DFT results

- AlInBa (Pnma): DFT (r2SCAN) average atomic basin volume of barium from Bader analysis 29.2 Å^3, average atomic basin volume of indium from Bader analysis 34.7 Å^3, average atomic basin volume of aluminum from Bader analysis 25.8 Å^3
- NbCs2Te3 (Cmcm): r2SCAN+rVV10 E above hull 57 meV per atom, cohesive energy (E_coh) 3.58 eV atom⁻¹, ρ_calc 4.81 g/cc, ΔHf (incl. SOC) -0.938 eV atom⁻¹
- MnLaSb3 (Pbcm): r2SCAN+rVV10 average atomic basin volume of lanthanum from Bader analysis 23.0 Å^3, average atomic basin volume of manganese from Bader analysis 13.3 Å^3, average atomic basin volume of antimony from Bader analysis 31.2 Å^3
- MgCO3 (P321): DFT (r2SCAN) dNN(C–O) 1.28 Å, dNN(Mg–O) 2.10 Å